First-principles data

compound	space group	functional	formation energy per atom [eV per atom]	expt.
Tl3VS4	I-43m	r2SCAN+rVV10	-0.72	-
AgMnAs2O7	C2	r2SCAN+U	-1.39	-
inverse spinel CuGa2O4	Imma	DFT (r2SCAN)	-1.68	CuGa2O4 (Fd-3m): formation enthalpy -1228 kJ/mol, or -1.8182 eV/atom (298 K)
Ag₂CrO₂	P-3m1	DFT (r2SCAN)	-1.33	-
Bi2Pt2O7	Fd-3m	DFT (r2SCAN)	-0.98	-
GdBi₂O₄Cl	P4/mmm	DFT (r2SCAN)	-2.19	-
CaCu2O4	Pmna	DFT (r2SCAN)	-1.46	-
Sr₄PbI₄	C2/m	r2SCAN+rVV10	-1.54	-
KNaTe	Pnma	r2SCAN+rVV10	-1.21	-
monoclinic double perovskite Ba₂NdNbO₆	C2/m	DFT (r2SCAN)	-3.29	-
CaMo₂O₄	Pmmn	r2SCAN+U	-2.33	-
MgGeN₂	I-42d	DFT (r2SCAN)	-0.71	-
α-Y2Si2O7	P-1	DFT (r2SCAN)	-3.50	-
MgHg₂Cd₂Te₅	I-4m2	r2SCAN+rVV10	-0.47	-
CaZnNiF₆	P4₂nm	r2SCAN+U	-3.01	-
Ag2AlBO4	I-4	DFT (r2SCAN)	-1.86	-